Calculated properties

HfMoN$_{2}$ [P-3m1]; DFT-PBE (remark: doubtful); mean Fermi velocity: 3.455 10⁵ m/s
CoZnO$_{2}$ [P3m1], ε$_{biax}$ = +1.5% in the (0001) plane; DFT-PBE (remark: not the ground state); mean Fermi velocity: 1.064 10⁵ m/s; largest spin moment on one atom: 2.394 μB; energy relative to the unstrained cell: 2.724 meV/atom; mean in-plane stress, positive in tension: 2.929 GPa
TiVMnFe [P4mm], at 5 GPa; LAK; mean Fermi velocity: 4.497 10⁵ m/s
AlCu [Pmmn]; TPSS (remark: doubtful); mean Fermi velocity: 8.091 10⁵ m/s
NiAg3 [P4/mmm]; DFT-r2SCAN; mean Fermi velocity: 5.787 10⁵ m/s
FePdCo$_{2}$ [P4/mmm]; revTPSS (remark: doubtful); mean Fermi velocity: 3.563 10⁵ m/s
AuCu3-type ScIn$_{3}$, -3.6% strain applied along the [111] axis; DFT (LDA) (remark: doubtful); mean Fermi velocity: 5.632 10⁵ m/s
HfTiSi$_{2}$ [Cmmm], at 20 GPa; DFT-PBEsol (remark: doubtful); mean Fermi velocity: 4.784 10⁵ m/s
Mg2TlAl [F-43m]; PBEsol+D3(BJ)-ATM (remark: doubtful); mean Fermi velocity: 8.982 10⁵ m/s
TiMoN$_{2}$ [P-3m1], lattice parameters set to ZrMoN$_{2}$ values; DFT-PBE; mean Fermi velocity: 3.172 10⁵ m/s
HfNbMo$_{2}$ [P2/m]; DFT-PBEsol (remark: doubtful); mean Fermi velocity: 4.371 10⁵ m/s
NiIn2 [I4/mmm]; DFT-PBE (remark: doubtful); mean Fermi velocity: 7.169 10⁵ m/s
copper(I) gallium oxide [P3m1], lattice parameters set to CuAlO$_{2}$ values; PW91; mean Fermi velocity: 1.089 10⁵ m/s
manganese monotelluride [P6$_{3}$/mmc], at 0.5 GPa; vdW-DF; mean Fermi velocity: 2.997 10⁵ m/s; largest spin moment on one atom: 3.999 μB [experimental value: MnTe (NiAs type, P63/mmc) at ambient pressure: ordered moment 5 μB (for Mn)]
GaAlNSb [R3m]; DFT (LDA) (remark: doubtful); mean Fermi velocity: 11.40 10⁵ m/s
epsilon-TiH2 [I4/mmm]; DFT-r2SCAN (remark: doubtful); mean Fermi velocity: 2.656 10⁵ m/s